DFT results

## Sc3AlInN5 (Imm2, orthorhombic)
GGA-PBE results
remark: doubtful: it includes the strain energy of another functional's geometry
ΔE_mix vs. Immm Sc3In2N5 and Immm Sc3Al2N5: 39.53 meV atom⁻¹